Relaxed structures from a DFT study of interstitial H at the Ga core of the Frank partial of vacancy type in GaAs (F-43m)

They can include metastable forms and reference structures, such as a clean host or a free molecule. Learned potentials proposed many of the starting structures, and made any amorphous part.

The defect in the dipole's cell (As308Ga308H, net moment 1 μB), relaxed in r2SCAN:
617
Lattice="21.3215 -21.2769 -1.8854 20.0624 21.2769 1.9412 0 0 16.0337" pbc="T T T"
As 23.973 -11.873 0.049
Ga 26.292 -11.038 0.028
As 26.295 -8.579 0.032
Ga 28.544 -7.611 0.007
As 33.073 -7.457 0.031
Ga 7.863 -6.641 0.044
As 28.526 -5.202 0.021
Ga 24.008 -4.541 0.04
As 7.912 -4.173 0.033
Ga 30.575 -3.876 0.034
As 35.289 -3.734 0.048
Ga 10.275 -3.619 -0.032
Ga 3.354 -2.958 0.031
As 24.077 -2.107 0.037
Ga 29.545 -1.701 0.032
Ga 26.349 -1.244 0.021
As 3.497 -0.473 0.043
As 37.719 -0.352 0.048
As 19.11 -18.34 0.091
Ga 21.497 -17.578 0.093
As 21.586 -15.115 0.072
Ga 23.944 -14.337 0.06
Ga 16.953 -14.096 0.076
As 17.005 -11.633 0.07
Ga 19.352 -10.946 0.064
Ga 12.432 -10.4 0.076
As 19.381 -8.497 0.062
As 12.446 -7.948 0.089
Ga 21.703 -7.754 0.052
Ga 14.814 -7.39 0.058
Ga 35.275 -6.261 0.052
As 21.709 -5.309 0.052
As 14.844 -4.96 0.06
Ga 17.189 -4.328 0.066
Ga 37.645 -2.85 0.055
As 17.232 -1.91 0.088
Ga 19.543 -1.173 0.066
Ga 12.694 -0.598 0.094
Ga 14.95 2.117 0.216
As 12.597 1.733 0.869
Ga 9.474 7.567 1.79
As 7.362 6.181 1.938
As 14.09 7.653 1.924
As 9.535 10.025 1.876
Ga 11.686 11.331 1.912
Ga 27.463 -14.291 2.034
As 27.477 -11.788 2.039
Ga 29.69 -10.625 2.015
As 29.764 -8.162 2.031
Ga 25.155 -7.762 2.039
Ga 31.896 -6.791 2.04
As 25.155 -5.309 2.042
Ga 27.42 -4.389 2.026
As 31.905 -4.281 2.036
As 4.503 -3.838 2.033
Ga 6.891 -3.169 2.037
Ga 34.062 -2.942 2.045
As 27.725 -1.956 2.03
Ga 22.967 -1.251 2.04
As 7.168 -0.659 2.026
As 34.084 -0.305 2.037
Ga 4.812 0.315 2.022
Ga 31.912 0.999 2.003
As 22.969 1.178 2.039
Ga 25.27 1.952 2.003
As 4.97 2.816 2.009
As 32.17 3.481 2.012
Ga 7.378 3.606 2.016
Ga 34.556 4.04 2.02
As 25.298 4.358 2.02
As 18.533 4.524 2.044
Ga 27.634 4.95 1.989
Ga 20.818 5.305 2.025
As 34.657 6.524 2.011
As 27.724 7.374 2
As 20.842 7.743 1.994
Ga 30.106 7.871 2.002
Ga 23.155 8.481 1.996
Ga 16.332 8.584 1.964
As 30.126 10.324 1.999
As 23.186 10.923 1.983
As 16.306 11.027 1.95
Ga 25.526 11.6 1.991
Ga 18.609 11.867 1.965
As 25.562 14.048 1.98
As 18.637 14.323 1.956
Ga 20.976 15.104 1.967
As 21.046 17.563 1.959
As 22.682 -18.407 2.101
Ga 17.946 -17.486 2.094
As 25.121 -15.148 2.066
As 18.067 -15.008 2.08
Ga 20.43 -14.274 2.077
As 20.484 -11.811 2.067
As 13.55 -11.331 2.07
Ga 22.821 -11.043 2.056
Ga 15.904 -10.713 2.073
As 22.845 -8.585 2.053
As 15.923 -8.265 2.074
As 8.957 -7.57 2.055
Ga 18.27 -7.622 2.067
Ga 11.307 -6.965 2.063
As 18.292 -5.186 2.07
As 11.322 -4.484 2.069
Ga 20.605 -4.457 2.058
Ga 13.73 -4.116 2.066
As 20.667 -2.019 2.059
As 13.697 -1.722 2.074
Ga 16.072 -1.075 2.08
Ga 38.953 0.457 2.053
As 16.253 1.315 2.093
Ga 18.519 2.094 2.063
Ga 13.989 5.259 2.127
As 11.567 4.746 2.53
As 12.742 1.495 3.385
As 10.849 6.882 3.666
Ga 12.895 8.278 3.906
As 12.892 10.711 3.924
As 15.149 14.252 3.945
As 17.506 17.601 3.949
As 19.969 20.877 3.949
Ga 26.28 -11.038 4.044
As 26.286 -8.577 4.046
As 12.447 -7.939 4.045
Ga 28.519 -7.581 4.027
As 33.079 -7.471 4.042
As 28.515 -5.182 4.037
Ga 24.006 -4.547 4.048
Ga 30.58 -3.879 4.04
Ga 3.354 -2.961 4.029
Ga 29.512 -1.725 4.017
Ga 26.341 -1.299 4.04
As 3.5 -0.478 4.001
Ga 1.164 0.397 3.996
As 30.581 0.459 4.015
Ga 35.36 0.523 4.04
As 26.342 1.101 4.021
Ga 15.036 2.112 4.027
As 8.555 2.611 4.044
As 35.624 3.054 4.031
Ga 3.752 3.651 3.995
As 28.756 4.166 4.019
As 21.908 4.453 4.037
Ga 31.158 4.497 4.025
Ga 24.21 5.196 4.033
Ga 17.426 5.348 4.047
As 31.218 6.95 4.014
Ga 33.585 7.489 4.017
As 24.27 7.622 4.002
As 17.435 7.781 3.988
Ga 26.61 8.269 3.993
Ga 19.729 8.588 3.998
As 26.643 10.703 3.991
As 19.746 11.035 3.976
Ga 29.016 11.249 4
Ga 15.129 11.773 3.953
Ga 22.072 11.796 3.985
As 22.119 14.252 3.974
Ga 24.472 14.966 3.984
Ga 17.466 15.131 3.957
Ga 19.873 18.4 3.958
As 19.112 -18.341 4.102
Ga 21.499 -17.581 4.106
As 21.585 -15.118 4.084
Ga 23.942 -14.341 4.074
Ga 16.952 -14.101 4.082
As 23.966 -11.876 4.063
As 17.005 -11.638 4.075
Ga 19.352 -10.948 4.072
Ga 12.437 -10.392 4.06
As 19.381 -8.5 4.069
Ga 21.704 -7.758 4.059
Ga 14.812 -7.371 4.084
Ga 7.858 -6.64 4.06
Ga 35.275 -6.262 4.059
As 21.707 -5.314 4.06
As 14.835 -4.935 4.093
Ga 17.185 -4.326 4.076
As 7.899 -4.17 4.064
As 35.286 -3.731 4.051
Ga 37.642 -2.847 4.064
As 24.056 -2.113 4.051
As 17.232 -1.907 4.066
Ga 19.543 -1.167 4.054
Ga 12.7 -0.789 4.134
As 37.709 -0.35 4.056
Ga 8.243 0.11 4.148
As 19.559 1.264 4.094
Ga 21.859 2.019 4.052
As 15.167 4.505 4.088
Ga 10.266 -3.646 4.175
Ga 11.03 3.094 4.247
Ga 28.606 1.817 4.347
As 10.346 -1.229 4.814
Ga 9.559 7.328 5.788
As 9.6 9.877 5.834
As 7.349 6.145 5.902
As 13.992 7.526 5.94
Ga 11.687 11.309 5.925
Ga 27.497 -14.312 6.048
As 27.491 -11.804 6.036
Ga 29.719 -10.669 5.958
As 29.776 -8.191 6.005
Ga 31.896 -6.793 6.039
Ga 27.42 -4.381 6.045
As 31.906 -4.281 6.045
As 4.468 -3.853 6.042
As 27.736 -1.947 6.046
As 34.108 -0.32 6.049
Ga 4.665 0.336 6.029
Ga 31.932 0.933 6.041
H 28.647 1.711 6.036
Ga 25.24 1.926 6.039
As 4.953 2.819 5.998
As 32.166 3.443 6.031
Ga 7.376 3.598 6.017
Ga 34.549 4.033 6.035
As 25.326 4.343 6.029
Ga 27.649 5.027 6.026
Ga 20.802 5.295 6.043
As 34.655 6.519 6.026
As 27.718 7.43 6.013
As 20.853 7.736 5.999
Ga 30.11 7.884 6.016
Ga 16.245 8.518 5.982
Ga 23.163 8.481 6.004
As 30.131 10.334 6.008
As 23.187 10.921 5.99
As 16.281 10.981 5.963
Ga 25.531 11.584 5.998
Ga 18.588 11.845 5.976
As 25.561 14.035 5.991
As 18.626 14.308 5.965
Ga 20.968 15.096 5.973
As 21.043 17.558 5.963
As 22.694 -18.406 6.114
Ga 17.944 -17.485 6.102
As 25.139 -15.149 6.076
As 18.064 -15.006 6.09
Ga 20.426 -14.273 6.086
As 20.481 -11.81 6.077
As 13.54 -11.311 6.078
Ga 22.817 -11.04 6.067
Ga 15.902 -10.726 6.079
As 22.843 -8.582 6.064
As 15.925 -8.283 6.076
Ga 25.152 -7.756 6.051
As 8.972 -7.577 6.062
Ga 18.269 -7.627 6.074
Ga 11.356 -7.093 6.077
As 25.155 -5.303 6.053
As 18.288 -5.192 6.077
As 11.407 -4.667 6.083
Ga 20.601 -4.462 6.065
Ga 13.742 -4.013 6.1
Ga 6.834 -3.169 6.063
Ga 34.07 -2.952 6.054
As 20.638 -2.026 6.067
As 13.847 -1.569 6.142
Ga 22.942 -1.262 6.055
Ga 16.194 -1.034 6.087
As 6.92 -0.642 6.082
Ga 38.963 0.455 6.059
As 22.958 1.167 6.051
As 16.051 1.368 6.133
Ga 18.382 2.109 6.08
As 18.504 4.535 6.071
Ga 13.894 5.079 6.074
As 12.106 3.436 6.382
As 10.375 -1.19 7.342
Ga 28.608 1.819 7.725
As 10.704 6.865 7.845
Ga 12.827 8.204 7.937
As 12.875 10.665 7.936
Ga 26.292 -11.038 8.045
As 26.295 -8.579 8.049
Ga 28.543 -7.613 8.025
As 28.529 -5.204 8.038
As 7.912 -4.173 8.049
Ga 30.583 -3.882 8.049
Ga 10.276 -3.619 7.984
Ga 3.354 -2.957 8.047
Ga 26.337 -1.289 8.045
Ga 8.324 0.208 7.965
Ga 1.163 0.398 8.035
As 8.586 2.819 8.042
As 35.624 3.051 8.041
Ga 3.772 3.651 8.004
As 28.756 4.17 8.036
As 21.916 4.45 8.041
Ga 31.159 4.499 8.032
Ga 24.215 5.194 8.027
As 31.218 6.952 8.023
Ga 33.581 7.503 8.026
As 24.268 7.621 8.014
As 17.444 7.78 7.983
Ga 26.609 8.266 8.029
Ga 19.736 8.585 7.993
As 26.64 10.699 8.01
As 19.747 11.032 7.981
Ga 29.01 11.247 8.012
Ga 15.108 11.76 7.958
Ga 22.07 11.792 7.991
As 15.143 14.247 7.952
As 22.11 14.245 7.981
Ga 24.459 14.956 7.988
Ga 17.463 15.13 7.964
As 17.508 17.602 7.956
Ga 19.88 18.403 7.966
As 19.995 20.88 7.956
As 19.11 -18.34 8.108
Ga 21.497 -17.578 8.11
As 21.586 -15.115 8.089
Ga 23.944 -14.337 8.077
Ga 16.953 -14.097 8.094
As 23.973 -11.873 8.066
As 17.004 -11.633 8.087
Ga 19.351 -10.947 8.081
Ga 12.432 -10.4 8.096
As 19.379 -8.499 8.079
As 12.446 -7.948 8.106
Ga 21.702 -7.756 8.069
As 33.073 -7.457 8.051
Ga 14.814 -7.39 8.076
Ga 7.864 -6.64 8.061
Ga 35.273 -6.26 8.068
As 21.704 -5.312 8.07
As 14.845 -4.96 8.077
Ga 24.003 -4.546 8.058
Ga 17.189 -4.328 8.084
As 35.286 -3.73 8.065
Ga 37.643 -2.848 8.072
As 24.055 -2.111 8.057
As 17.232 -1.909 8.106
Ga 29.515 -1.728 8.062
Ga 19.544 -1.174 8.086
Ga 12.694 -0.598 8.11
As 3.497 -0.473 8.059
As 37.711 -0.351 8.063
As 30.58 0.458 8.064
Ga 35.361 0.521 8.059
As 26.342 1.109 8.059
As 19.566 1.258 8.05
Ga 21.863 2.017 8.053
As 15.107 4.52 8.117
Ga 17.381 5.35 8.08
Ga 14.949 2.117 8.231
Ga 10.72 4.361 8.153
As 12.596 1.734 8.884
Ga 9.474 7.567 9.807
As 14.09 7.653 9.941
As 9.535 10.026 9.893
Ga 11.686 11.331 9.931
Ga 29.69 -10.625 10.032
As 29.764 -8.162 10.048
Ga 27.42 -4.389 10.041
As 4.504 -3.839 10.049
As 27.724 -1.955 10.044
As 7.168 -0.659 10.043
Ga 4.812 0.315 10.039
As 4.97 2.816 10.026
As 32.17 3.48 10.048
Ga 7.378 3.605 10.032
Ga 34.555 4.039 10.044
As 25.298 4.358 10.044
Ga 20.818 5.305 10.045
As 7.362 6.181 9.955
As 34.657 6.524 10.032
As 27.724 7.374 10.028
As 20.842 7.743 10.01
Ga 30.106 7.871 10.031
Ga 23.155 8.481 10.015
Ga 16.332 8.584 9.98
As 30.126 10.324 10.017
As 23.186 10.923 9.999
As 16.306 11.027 9.967
Ga 25.526 11.6 10.004
Ga 18.609 11.867 9.981
As 25.562 14.048 9.994
As 18.637 14.323 9.972
Ga 20.976 15.104 9.983
As 21.046 17.563 9.975
As 22.683 -18.407 10.118
Ga 17.945 -17.486 10.111
As 25.121 -15.148 10.083
As 18.068 -15.008 10.098
Ga 20.43 -14.274 10.094
Ga 27.463 -14.291 10.051
As 20.484 -11.811 10.084
As 27.477 -11.788 10.056
As 13.549 -11.333 10.088
Ga 22.821 -11.043 10.073
Ga 15.902 -10.714 10.091
As 22.845 -8.585 10.07
As 15.923 -8.265 10.091
Ga 25.155 -7.762 10.056
As 8.958 -7.567 10.072
Ga 18.27 -7.622 10.084
Ga 11.307 -6.964 10.081
Ga 31.896 -6.792 10.06
As 25.155 -5.31 10.058
As 18.292 -5.186 10.088
As 11.322 -4.482 10.086
Ga 20.605 -4.456 10.077
As 31.906 -4.282 10.057
Ga 13.73 -4.115 10.083
Ga 6.891 -3.169 10.054
Ga 34.062 -2.942 10.066
As 20.667 -2.019 10.081
As 13.697 -1.721 10.091
Ga 22.967 -1.251 10.071
Ga 16.072 -1.075 10.098
As 34.085 -0.304 10.061
Ga 38.954 0.457 10.066
Ga 31.912 0.999 10.076
As 22.969 1.178 10.067
As 16.252 1.316 10.106
Ga 25.27 1.952 10.081
Ga 18.519 2.094 10.076
As 18.533 4.524 10.06
Ga 27.635 4.95 10.067
Ga 13.989 5.259 10.143
As 11.567 4.746 10.547
As 12.741 1.495 11.4
As 10.849 6.882 11.684
Ga 12.895 8.278 11.924
As 12.892 10.711 11.942
Ga 28.52 -7.579 12.045
Ga 3.354 -2.962 12.045
Ga 29.542 -1.699 12.045
As 3.5 -0.478 12.017
Ga 1.164 0.397 12.012
Ga 15.036 2.112 12.042
Ga 3.752 3.651 12.011
As 31.213 6.942 12.037
Ga 33.578 7.486 12.038
As 24.269 7.623 12.02
As 17.435 7.781 12.004
Ga 26.606 8.282 12.012
Ga 19.73 8.588 12.015
As 26.641 10.712 12.005
As 19.746 11.035 11.992
Ga 29.015 11.252 12.018
Ga 15.129 11.773 11.969
Ga 22.072 11.797 12.001
As 15.149 14.252 11.96
As 22.119 14.252 11.99
Ga 24.472 14.966 11.999
Ga 17.466 15.131 11.973
As 17.506 17.601 11.965
Ga 19.873 18.4 11.974
As 19.97 20.877 11.964
As 19.113 -18.341 12.118
Ga 21.5 -17.581 12.123
As 21.585 -15.118 12.101
Ga 23.942 -14.341 12.091
Ga 16.95 -14.102 12.099
As 23.966 -11.876 12.079
As 17.005 -11.638 12.092
Ga 26.28 -11.037 12.061
Ga 19.352 -10.948 12.089
Ga 12.437 -10.389 12.077
As 26.286 -8.576 12.063
As 19.382 -8.499 12.086
As 12.448 -7.937 12.062
Ga 21.705 -7.756 12.076
As 33.08 -7.471 12.062
Ga 14.813 -7.37 12.101
Ga 7.858 -6.638 12.077
Ga 35.277 -6.264 12.075
As 21.711 -5.311 12.078
As 28.511 -5.18 12.054
As 14.835 -4.934 12.11
Ga 24.012 -4.543 12.065
Ga 17.185 -4.325 12.093
As 7.899 -4.168 12.081
Ga 30.572 -3.874 12.056
As 35.289 -3.735 12.068
Ga 37.644 -2.849 12.08
As 24.078 -2.109 12.071
As 17.232 -1.906 12.084
Ga 26.352 -1.252 12.064
Ga 19.542 -1.167 12.075
As 37.718 -0.351 12.071
As 30.551 0.497 12.063
Ga 35.372 0.52 12.059
As 26.399 1.136 12.068
As 19.551 1.264 12.11
Ga 21.847 2.021 12.073
As 8.555 2.611 12.061
As 35.625 3.052 12.051
As 28.74 4.112 12.066
As 15.166 4.505 12.104
As 21.909 4.454 12.055
Ga 31.128 4.487 12.061
Ga 24.214 5.194 12.065
Ga 17.426 5.348 12.063
Ga 10.266 -3.645 12.192
Ga 12.699 -0.788 12.151
Ga 8.242 0.11 12.165
Ga 11.03 3.094 12.264
As 10.345 -1.227 12.832
Ga 28.619 1.817 12.816
Ga 9.559 7.329 13.805
As 7.349 6.145 13.918
As 9.6 9.877 13.851
Ga 11.687 11.309 13.944
Ga 29.719 -10.667 13.975
As 29.777 -8.189 14.022
Ga 4.664 0.336 14.046
As 4.952 2.819 14.015
As 32.162 3.418 14.048
Ga 7.376 3.598 14.034
As 25.341 4.337 14.046
Ga 27.668 5.059 14.042
As 34.654 6.516 14.043
As 13.992 7.525 13.957
As 27.71 7.456 14.029
As 20.853 7.737 14.016
Ga 30.105 7.89 14.033
Ga 16.246 8.517 13.999
Ga 23.163 8.483 14.021
As 30.132 10.339 14.025
As 23.187 10.923 14.007
As 16.281 10.981 13.98
Ga 25.529 11.588 14.014
Ga 18.589 11.845 13.993
As 25.561 14.039 14.008
As 18.627 14.307 13.981
Ga 20.968 15.096 13.99
As 21.043 17.558 13.979
As 22.694 -18.406 14.131
Ga 17.943 -17.485 14.118
As 25.139 -15.149 14.092
As 18.065 -15.006 14.106
Ga 20.426 -14.273 14.102
Ga 27.496 -14.312 14.065
As 20.482 -11.81 14.094
As 27.491 -11.804 14.053
As 13.539 -11.312 14.094
Ga 22.817 -11.04 14.084
Ga 15.901 -10.727 14.095
As 22.844 -8.582 14.081
As 15.925 -8.284 14.093
Ga 25.153 -7.757 14.068
As 8.972 -7.574 14.079
Ga 18.269 -7.627 14.091
Ga 11.357 -7.092 14.094
Ga 31.895 -6.786 14.055
As 25.156 -5.305 14.07
As 18.289 -5.192 14.093
As 11.407 -4.666 14.1
Ga 20.602 -4.461 14.082
Ga 27.419 -4.376 14.062
As 31.902 -4.273 14.062
Ga 13.742 -4.012 14.117
As 4.468 -3.853 14.059
Ga 6.834 -3.169 14.08
Ga 34.076 -2.953 14.071
As 20.644 -2.026 14.084
As 27.744 -1.946 14.063
Ga 22.95 -1.259 14.072
Ga 16.193 -1.033 14.104
As 6.92 -0.642 14.099
As 34.137 -0.333 14.066
Ga 38.967 0.455 14.076
Ga 31.951 0.881 14.058
As 22.94 1.169 14.068
As 16.048 1.369 14.149
Ga 25.222 1.908 14.057
Ga 18.377 2.111 14.096
Ga 34.535 4.029 14.052
As 18.503 4.537 14.088
Ga 13.895 5.077 14.091
Ga 20.802 5.296 14.06
As 13.846 -1.569 14.159
As 12.107 3.435 14.399
Ga 28.619 1.819 15.294
As 10.374 -1.19 15.359
As 10.704 6.865 15.862
Ga 8.323 0.208 15.982
As 26.4 1.143 16.047
Ga 3.772 3.651 16.021
As 28.74 4.119 16.025
Ga 31.128 4.489 16.03
Ga 24.219 5.192 16.028
As 31.213 6.945 16.033
Ga 33.575 7.501 16.039
As 24.267 7.621 16.03
As 17.444 7.781 16
Ga 12.827 8.203 15.954
Ga 26.604 8.279 16.044
Ga 19.736 8.585 16.01
As 12.876 10.663 15.953
As 26.637 10.709 16.028
As 19.747 11.032 15.999
Ga 29.01 11.25 16.027
Ga 15.109 11.759 15.975
Ga 22.07 11.792 16.008
As 15.144 14.245 15.969
As 22.11 14.246 15.998
Ga 24.458 14.956 16.006
Ga 17.463 15.129 15.981
As 17.509 17.601 15.973
Ga 19.881 18.402 15.983
As 19.998 20.88 15.973
Ga 1.162 0.398 16.053
As 30.55 0.498 16.051
Ga 35.373 0.517 16.074
As 19.557 1.258 16.068
Ga 21.851 2.019 16.066
As 8.586 2.818 16.059
As 35.625 3.049 16.054
As 15.108 4.52 16.134
As 21.917 4.452 16.057
Ga 17.381 5.35 16.097
Ga 10.72 4.361 16.17
